DFT results

DFT-r2SCAN gives the (21-30) face of Cr2 Ir3 Ni1 (P-62m) a specific surface energy of 2.72 J m⁻².

r²SCAN+rVV10 predicts that the (001) face of Se1 V2 (P4/nmm) has a specific surface energy of 0.26 J m⁻².

r²SCAN+rVV10 gives the (100) face of Ti1 W1 (Fd-3m) a specific surface energy of 2.95 J m⁻².

r²SCAN+rVV10 predicts that Bi1 Mo2 O7 (P21/m) has a formation energy of -1.98 eV atom⁻¹.

DFT-r2SCAN gives Au5 Sr1 Ti3 (P21/m) a mass per unit volume of 11.40 g cm⁻³, an energy relative to the most stable decomposition products of 38 meV atom⁻¹, a cohesive energy per atom of 4.21 eV atom⁻¹ and a density of states at the Fermi energy of 0.56 per eV per atom.

DFT-r2SCAN predicts that Hf2V2C3 (C2/m) has a shear modulus of 152 GPa and an E of 370 GPa.

HSE06+D3 gives Mo1 O5 Sb1 (Pc) a volume of 12.4 Å3/atom.

r²SCAN+rVV10 predicts that Bi2 Se1 Si2 (P21/m) has a formation energy of 0.02 eV atom⁻¹.

r²SCAN+rVV10 predicts that the (20-5) face of Bi3 Sb1 Te6 (P21/m) (remark: may be polar) has a specific surface energy of 0.24 J m⁻².

r²SCAN+rVV10 gives Mn2 Te5 V1 (Cc) (remark: the magnetic order is undecided) a net spin moment of 0.38 μB per atom.

DFT-PBEsol predicts that the (100) face of Au2 Co1 Pb8 Pd6 Zr8 (P-42m) has a specific surface energy of 1.38 J m⁻².

r²SCAN+rVV10 predicts that Cu1 F4 Sc2 Te2 (I4mm) has a mass per unit volume of 4.34 g cm⁻³, an energy relative to the most stable decomposition products of 76 meV atom⁻¹, a cohesive energy per atom of 5.09 eV atom⁻¹ and a density of states at the Fermi energy of 0.24 per eV per atom.

r²SCAN+rVV10 gives Ga1 O6 Sb3 (P21/m) a net spin moment of 0.00 μB per atom.

r²SCAN+U predicts that Ni2 O5 Zn1 Zr1 (C2) (remark: the magnetic order is undecided) has a largest atom-resolved magnetic moment of 1.68 Bohr magnetons, a saturation magnetic polarisation J_s of 0.00 T and a min(E_non-FM) − E_FM of -30.9 meV per magnetic atom.

DFT-r2SCAN gives CaNi3Se4 (Cmcm) a net spin moment of 0.00 μB per atom.

DFT-r2SCAN predicts that Al2 Ir1 O6 (P-31m) has an incompressibility of 256 GPa.

DFT-r2SCAN predicts that the (112) surface of Zn2GeS4 (I-4) has a specific surface energy of 0.57 J m⁻².

DFT-r2SCAN gives N3 Na1 Ti1 V1 (Pc) a largest atom-resolved magnetic moment of 0.60 Bohr magnetons, a saturation magnetic polarisation J_s of 0.00 T and a min(E_non-FM) − E_FM of -13 meV per magnetic atom.

DFT-r2SCAN gives Ag2 Sc1 Sn1 (Pnma) a net spin moment of 0.00 μB per atom.

DFT-r2SCAN gives cobalt diphosphide (P21212) a volume of 13.0 Å3/atom.

r²SCAN+U predicts that Ca1 O6 P2 Ti1 (P21) has a volume of 12.9 Å3/atom.

r²SCAN+rVV10 predicts that Na2 Nb1 Se3 (P-1) has a volume of 22.5 Å3/atom.

DD-r²SCANH with spin-orbit coupling gives B3 Lu1 O6 (Pca21) a DD-r2SCANH minimum direct gap minus fundamental gap of 0.14 eV.

DFT-r2SCAN gives CoGaAl2 (P63/mmc) a volume of 13.8 Å3/atom.